Calculated properties

Mg on Si's site in diamond cubic Si (Fd-3m) (charge -1, spin 1/2, about C3v symmetry, nucleus: Si with 3 Si at 2.32 to 2.34 Å and 1 Mg at 2.51 Å, 4.17 Å from the atom with the most spin, mean of 3 alike) was studied in PBEsol on HSE06 geometries (remark: rough, as it's sensitive to the k-mesh; the isotropic part lacks core polarization), where its isotropic ²⁹Si hyperfine coupling a equals -7.39 MHz and its axial ²⁹Si hyperfine coupling b (A∥ = a + 2b) equals -3.76 MHz.